Crystal; Symmetry; Theory; Result
Rb5EuMo4O16; P2/m, no. 10; DFT-r2SCAN; "4p-projected electron count per Rb site in the occupied bands 6.0; mean energy of the filled rubidium 4p states measured from the valence band edge -8.31 eV; 5d-projected electron count per Eu site in the occupied bands 1.1; mean energy of the filled europium 5d states measured from the valence band edge -2.70 eV; 4f-projected electron count per Eu site in the occupied bands 6.2; mean energy of the filled europium 4f states measured from the valence band edge -0.84 eV"
RhZnGa; Pmmm, no. 47; DFT-r2SCAN; "4d-projected electron count per Rh site in the occupied bands 8.6; barycentre of the filled part of the Rh 4d band referenced to the Fermi energy -2.98 eV; 3d-projected electron count per Zn site in the occupied bands 10; barycentre of the filled part of the Zn 3d band referenced to the Fermi energy -7.39 eV; 4s-projected electron count per Ga site in the occupied bands 1.2; barycentre of the filled part of the Ga 4s band referenced to the Fermi energy -7.05 eV"
Cr(NH3)F3; Aem2, no. 39; r2SCAN+U+rVV10; "2p-projected electron count per F site in the occupied bands 5.6; mean energy of the filled fluorine 2p states measured from the valence band edge -3.55 eV"
Fe3Ir3Ga2; Pmmm, no. 47; DFT-r2SCAN; "4p-projected electron count per Ga site in the occupied bands 2.5; barycentre of the filled part of the Ga 4p band referenced to the Fermi energy -4.87 eV"
SrCaAg2; P4/mmm, no. 123; DFT-r2SCAN; "4d-projected electron count per Ag site in the occupied bands 9.9; barycentre of the filled part of the Ag 4d band referenced to the Fermi energy -4.99 eV"
Nb2GaSb3; P-4m2; DFT-r2SCAN; "4d-projected electron count per Nb site in the occupied bands 4.5; barycentre of the filled part of the Nb 4d band referenced to the Fermi energy -2.49 eV; 4s-projected electron count per Ga site in the occupied bands 1.1; barycentre of the filled part of the Ga 4s band referenced to the Fermi energy -7.18 eV; 4p-projected electron count per Ga site in the occupied bands 2.2; 5s-projected electron count per Sb site in the occupied bands 1.5"
C4H6Mn2O6; P21/c, no. 14; r2SCAN+U+rVV10; "2p-projected electron count per O site in the occupied bands 4.9; mean energy of the filled oxygen 2p states measured from the valence band edge -4.49 eV"
Zr3Pd4Zn4; Immm, no. 71; DFT-r2SCAN; "4d-projected electron count per Zr site in the occupied bands 3.2; barycentre of the filled part of the Zr 4d band referenced to the Fermi energy -2.02 eV; 4d-projected electron count per Pd site in the occupied bands 9.3; barycentre of the filled part of the Pd 4d band referenced to the Fermi energy -3.38 eV; 3d-projected electron count per Zn site in the occupied bands 10; barycentre of the filled part of the Zn 3d band referenced to the Fermi energy -7.38 eV"
LaZnIn2; Cmcm, no. 63; DFT-r2SCAN; "5s-projected electron count per In site in the occupied bands 1.2; barycentre of the filled part of the In 5s band referenced to the Fermi energy -5.73 eV; 5p-projected electron count per In site in the occupied bands 2.3; barycentre of the filled part of the In 5p band referenced to the Fermi energy -2.70 eV"
α-GdB3O6; -; DFT-r2SCAN; "5d-projected electron count per Gd site in the occupied bands 1.1; mean energy of the filled gadolinium 5d states measured from the valence band edge -3.20 eV; 4f-projected electron count per Gd site in the occupied bands 7.1; mean energy of the filled gadolinium 4f states measured from the valence band edge -2.64 eV; 2p-projected electron count per B site in the occupied bands 1.1; mean energy of the filled boron 2p states measured from the valence band edge -5.52 eV"
LiSr2(CN2)I3; Fd-3m, no. 227; DFT-r2SCAN; "2p-projected electron count per C site in the occupied bands 1.9; mean energy of the filled carbon 2p states measured from the valence band edge -4.33 eV; 2p-projected electron count per N site in the occupied bands 4.1; mean energy of the filled nitrogen 2p states measured from the valence band edge -2.58 eV; 5p-projected electron count per I site in the occupied bands 5.7; mean energy of the filled iodine 5p states measured from the valence band edge -1.31 eV"
CoNi3; I4/mmm, no. 139; DFT-r2SCAN; "3d-projected electron count per Co site in the occupied bands 7.7; barycentre of the filled part of the Co 3d band referenced to the Fermi energy -2.85 eV; 3d-projected electron count per Ni site in the occupied bands 8.8; barycentre of the filled part of the Ni 3d band referenced to the Fermi energy -2.42 eV"
SbTeSe; C2/m, no. 12; r2SCAN+rVV10; "5s-projected electron count per Sb site in the occupied bands 1.8; barycentre of the filled part of the Sb 5s band referenced to the Fermi energy -8.87 eV; 5p-projected electron count per Sb site in the occupied bands 2.7; 5s-projected electron count per Te site in the occupied bands 1.9; barycentre of the filled part of the Te 5s band referenced to the Fermi energy -11.10 eV; 5p-projected electron count per Te site in the occupied bands 4.1"
LiZnSb; F-43m, no. 216; DFT-r2SCAN; "3d-projected electron count per Zn site in the occupied bands 10; mean energy of the filled zinc 3d states measured from the valence band edge -7.60 eV; 5s-projected electron count per Sb site in the occupied bands 1.7; mean energy of the filled antimony 5s states measured from the valence band edge -9.73 eV; 5p-projected electron count per Sb site in the occupied bands 4.7; mean energy of the filled antimony 5p states measured from the valence band edge -2.75 eV"
La2IrS; R-3m, no. 166; r2SCAN+rVV10; "3p-projected electron count per S site in the occupied bands 4.6; barycentre of the filled part of the S 3p band referenced to the Fermi energy -3.94 eV"
ScRuIn3; Pm-3m, no. 221; DFT-r2SCAN; "3d-projected electron count per Sc site in the occupied bands 2.0; barycentre of the filled part of the Sc 3d band referenced to the Fermi energy -2.01 eV; 4d-projected electron count per Ru site in the occupied bands 7.6; barycentre of the filled part of the Ru 4d band referenced to the Fermi energy -1.89 eV; 5s-projected electron count per In site in the occupied bands 1.0; barycentre of the filled part of the In 5s band referenced to the Fermi energy -6.22 eV"
CsKFe2Cl8; C2/m; r2SCAN+U+rVV10; "5p-projected electron count per Cs site in the occupied bands 6.0; mean energy of the filled cesium 5p states measured from the valence band edge -5.94 eV; 3p-projected electron count per K site in the occupied bands 6.0; mean energy of the filled potassium 3p states measured from the valence band edge -11.35 eV; 3d-projected electron count per Fe site in the occupied bands 5.8; mean energy of the filled iron 3d states measured from the valence band edge -5.14 eV"
NaSr2WO6; P21/c, no. 14; DFT-r2SCAN; "5d-projected electron count per W site in the occupied bands 3.0; barycentre of the filled part of the W 5d band referenced to the Fermi energy -3.88 eV; 2p-projected electron count per O site in the occupied bands 5.0; barycentre of the filled part of the O 2p band referenced to the Fermi energy -1.80 eV"
Nb5W3; P4/mmm, no. 123; DFT-r2SCAN; "4d-projected electron count per Nb site in the occupied bands 4.2; barycentre of the filled part of the Nb 4d band referenced to the Fermi energy -1.92 eV; 5d-projected electron count per W site in the occupied bands 4.9; barycentre of the filled part of the W 5d band referenced to the Fermi energy -1.96 eV"
Zr2Zn2GaAl; P-6m2, no. 187; DFT-r2SCAN; "4p-projected electron count per Ga site in the occupied bands 2.9; barycentre of the filled part of the Ga 4p band referenced to the Fermi energy -2.87 eV; 3p-projected electron count per Al site in the occupied bands 2.8; barycentre of the filled part of the Al 3p band referenced to the Fermi energy -2.73 eV"
La2AgAuGe2; P3m1, no. 156; DFT-r2SCAN; "5d-projected electron count per Au site in the occupied bands 9.5; barycentre of the filled part of the Au 5d band referenced to the Fermi energy -5.44 eV; 4s-projected electron count per Ge site in the occupied bands 1.4; barycentre of the filled part of the Ge 4s band referenced to the Fermi energy -8.79 eV; 4p-projected electron count per Ge site in the occupied bands 3.2; barycentre of the filled part of the Ge 4p band referenced to the Fermi energy -2.48 eV"
Ag7CuF12; P-1, no. 2; r2SCAN+U; "4d-projected electron count per Ag site in the occupied bands 9.7; mean energy of the filled silver 4d states measured from the valence band edge -1.90 eV; 3d-projected electron count per Cu site in the occupied bands 9.1; mean energy of the filled copper 3d states measured from the valence band edge -3.58 eV; 2p-projected electron count per F site in the occupied bands 5.7; mean energy of the filled fluorine 2p states measured from the valence band edge -4.00 eV"
CaIr2Zn3; P6/mmm, no. 191; DFT-r2SCAN; "5d-projected electron count per Ir site in the occupied bands 8.6; barycentre of the filled part of the Ir 5d band referenced to the Fermi energy -2.29 eV; 3d-projected electron count per Zn site in the occupied bands 10; barycentre of the filled part of the Zn 3d band referenced to the Fermi energy -7.20 eV"
Cs2AgMnCl5; Cmc21, no. 36; r2SCAN+U+rVV10; "3p-projected electron count per Cl site in the occupied bands 5.7; mean energy of the filled chlorine 3p states measured from the valence band edge -1.98 eV"